According to r2SCAN shifted to the HSE06 gap + SOC, UO2Br2·3H2O [P21/c] has an index of refraction at 589 nm along a principal axis tilted 6° from a of 1.80, a refractive index for 589 nm light polarised parallel to the b-axis of 1.81 and a n(589 nm) nearly ⊥ ab of 1.85.
According to r2SCAN, strontium orthogermanate (Sr2GeO4) [Fddd] has an elastic tensor component C44 of 14.9 GPa, an elastic tensor component C55 of 28.4 GPa and an elastic tensor component C66 of 22.6 GPa.
At the r2SCAN level, La1 Rh4 Sr1 [F-43m] (remark: metallic, and in good metals electrons carry most of the heat) shows a bulk/shear modulus ratio of 2.99, a vl of 4.52 km s⁻¹, a transverse acoustic velocity of 2.17 km s⁻¹, an average sound velocity of 2.44 km s⁻¹, a Debye temperature of 273 K and a minimum lattice thermal conductivity of 0.70 W m⁻¹ K⁻¹.
According to r2SCAN+rVV10, RbCaBrCl2 [P4mm] has a main component Vzz of the EFG tensor at Cl of 2.95 ×10²¹ V/m², an electric field gradient asymmetry η at the chlorine nucleus of 0.15, an absolute value of eQV_zz/h at the chlorine nucleus of 5.82 MHz and a highest nuclear quadrupole resonance frequency of chlorine of 2.92 MHz.
According to r2SCAN, Ag1 Cu2 Pd1 [Fm-3m] has a perceptual lightness L* of 82, an a* value of 0.00, a CIELAB b* (+ yellow, − blue) of 5 and a CIELAB chroma C* of 5.
At the r2SCAN level, YCuS2 [Pnma] shows an elastic tensor component C44 of 23.7 GPa, an elastic tensor component C55 of 42.8 GPa and an elastic tensor component C66 of 24.1 GPa.
At the r2SCAN+rVV10 level, Bi1 Ca1 [C2/m] shows a mean atomic volume of 32 Å³/atom.
At the r2SCAN level, Ba2Au4In3Sn [P-4m2] shows an optical dielectric constant (real part, 633 nm) of -13 and an imaginary part of the dielectric constant at a wavelength of 633 nm of 16.
At the r2SCAN level, the Mössbauer signal from 193Ir nuclei in Fe1 In2 Ir2 Ni1 Ti2 [P-4m2] shows a mean IS (vs. metallic Ir) of 0.56 mm/s.
According to r2SCAN, B1 Cs1 Na2 O3 [Pmmn] has an energy separation ΔE to the next valence band of 0.00 eV.
At the r2SCAN level, Np2 O7 Sr2 [P21/m] shows a net magnetization of 0.0 μ_B/atom.
At the r2SCAN+rVV10 level, Y8GaP3Te4 [R-3m] shows an average Bader charge of Y of 1.74 e, an average Bader charge of Ga of -2.15 e, an average Bader charge of P of -2.03 e and an average Bader charge of Te of -1.41 e.
According to r2SCAN, H1 Mg2 Sb1 [P21/m] has a main component Vzz of the EFG tensor at Sb of -1.14 ×10²¹ V/m², an electric field gradient asymmetry η at the antimony nucleus of 0.91, an absolute value of eQV_zz/h at the antimony nucleus of 14.9 MHz, a highest nuclear quadrupole resonance frequency of antimony of 4.00 MHz, a main component Vzz of the EFG tensor at H of 0.86 ×10²¹ V/m² and an electric field gradient asymmetry η at the hydrogen nucleus of 0.20.
At the r2SCAN+rVV10 level, C6H2O2F4 [P21/c] shows a hole effective mass along b of 4.1 m_0 and a hole effective mass at 24° from the normal to the bc plane of 11 m_0.
According to r2SCAN shifted to the HSE06 gap, Ag5PSe4Cl2 [Amm2] has a refractive index n along [100] at λ = 589 nm of 2.75, a refractive index for 589 nm light polarised parallel to the b-axis of 2.91 and a refractive index at 589 nm for light polarized along c of 2.73.
According to r2SCAN+rVV10, C10H13ClN6O3 [P-1] has an average electron effective mass of 6.70 m_0.
At the r2SCAN level, Al12 Ba1 Ir6 [R-3m] shows a free-carrier plasma frequency of 3.30 eV, a r.m.s. Fermi speed of 4.99 ×10⁵ m/s, a ρλ of 25.3 ×10⁻¹⁶ Ω m², a lowest Drude plasma frequency of 2.96 eV, a highest plasma frequency ωp in any direction of 3.46 eV and a ρλ along the most favorable axis of 24.1 ×10⁻¹⁶ Ω m².
At the r2SCAN level, Co1 Ni1 Pd14 [Amm2] shows an average Bader charge of Co of 0.57 e, an average Bader charge of Ni of 0.39 e and an average Bader charge of Pd of -0.07 e.
According to r2SCAN, La4 Ru2 Zn3 [C2/m] has an average QTAIM atomic volume of La of 28.2 Å3, an average QTAIM atomic volume of Ru of 23.4 Å3 and an average QTAIM atomic volume of Zn of 21.1 Å3.
According to r2SCAN, Ti5NbCo4 [P4/mmm] has a per-atom electron population of the occupied Ti(3d) states of 2.9, a barycentre of the filled part of the Ti 3d band referenced to the Fermi energy of -2.18 eV, a per-atom electron population of the occupied Nb(4d) states of 4.5, a barycentre of the filled part of the Nb 4d band referenced to the Fermi energy of -1.86 eV, a per-atom electron population of the occupied Co(3d) states of 7.8 and a barycentre of the filled part of the Co 3d band referenced to the Fermi energy of -2.66 eV.
According to r2SCAN, Ag1 Mg8 Pd2 [C2/m] has a compression modulus of 58 GPa.
At the r2SCAN level, ordered In0.25Ga0.75 [Fm-3m] shows a volume-normalized absorption cross section of a small nanosphere in water (400–700 nm) of 1.7 μm²/μm³ and a volume-normalized absorption cross section of a small nanosphere in water (700–1350 nm) of 0.57 μm²/μm³.
According to r2SCAN, N3 Y4 [I4/mmm] has a compression modulus of 131 GPa.
At the r2SCAN+rVV10 level, Np1 Ra2 S4 [Pbam] shows a calculated Eg^dir of 1.01 eV and a calculated Eg (with SOC) of 1.13 eV.